First-principles data

harmonic transition-state theory on optB88-vdW//rev-vdW-DF2 gives the reaction Mo(CH2CHCH2)Cp(CO)2* → Mo(cyclo[CCHCHCHCH])(CH2CHCH2)(CO)2* + H* on Mo(110) precovered with 1.7 (Cp) per nm² (1.75 nm² of surface per periodic cell) (remark: the same calculation in rev-vdW-DF2 missed its lab check on clean surfaces' barriers; an adsorbed state may be short-lived; may be too fast, as any rise to the separated fragments isn't counted) a log10(k_f/s⁻¹) at 200 °C of -0.1, a log10(k_f/s⁻¹) at 300 °C of 2.1 and a log10(k_f/s⁻¹) at 400 °C of 3.7. harmonic transition-state theory on rev-vdW-DF2 predicts that CH₃CH₂CH₂CH₂(a) → CH₃CH₂CHCH₂(a) + H(a) on the Ru(0001) facet (remark: this method missed its lab check on barriers) has a log10(k_f/s⁻¹) at 200 °C of 12.7, a log10(k_f/s⁻¹) at 300 °C of 12.8, a log10(k_f/s⁻¹) at 400 °C of 12.8 and a log10(k_rev/s⁻¹) at 300 °C, per site at unit coverages of 7.3. harmonic transition-state theory on RPBE//rev-vdW-DF2 gives CHC(O)O* dissociation into CO₂* and CH* on Rh(211) a log10(k_f/s⁻¹) at 200 °C of 5.2, a log10(k_f/s⁻¹) at 300 °C of 6.6, a log10(k_f/s⁻¹) at 400 °C of 7.6 and a log10(k_rev/s⁻¹) at 300 °C, per site at unit coverages of 1.6. harmonic transition-state theory on rev-vdW-DF2 predicts that Si(CH₃)₂* dissociation into SiCH₃* and CH₃* on Ir(111) (remark: this method missed its lab check on barriers) has a log10(k_f/s⁻¹) at 200 °C of 9.6, a log10(k_f/s⁻¹) at 300 °C of 10.0, a log10(k_f/s⁻¹) at 400 °C of 10.3 and a log10(k_rev/s⁻¹) at 300 °C, per site at unit coverages of 6.1. harmonic transition-state theory on rev-vdW-DF2 predicts that TiCl* → Ti* + Cl* on Si-terminated TiSi₂(111) in the C54 structure (remark: this method missed its lab check on barriers) has a log10(k_f/s⁻¹) at 200 °C of -1.1, a log10(k_f/s⁻¹) at 300 °C of 1.2, a log10(k_f/s⁻¹) at 400 °C of 2.9 and a log10(k_rev/s⁻¹) at 300 °C, per site at unit coverages of 11.5. harmonic transition-state theory on r2SCAN+rVV10//rev-vdW-DF2 gives the reaction SiHF3* → SiHF2* + F* on Si-terminated tetragonal MoSi2(112) (remark: the same calculation in rev-vdW-DF2 missed its lab check on barriers) a log10(k_f/s⁻¹) at 200 °C of 3.0, a log10(k_f/s⁻¹) at 300 °C of 4.5, a log10(k_f/s⁻¹) at 400 °C of 5.5, a log10(k_rev/s⁻¹) at 300 °C, per site at unit coverages of -2.7 and a log10 of the reactive sticking coefficient at 300 °C of -8.6. harmonic transition-state theory on rev-vdW-DF2 gives SiH₂CH₂CHCH₂* dissociation to CH₂CHCH₂* + SiH₂* on CoSi₂(111)-Si (remark: this method missed its lab check on barriers) a log10(k_f/s⁻¹) at 200 °C of 9.5, a log10(k_f/s⁻¹) at 300 °C of 10.3, a log10(k_f/s⁻¹) at 400 °C of 10.8 and a log10(k_rev/s⁻¹) at 300 °C, per site at unit coverages of 9.4.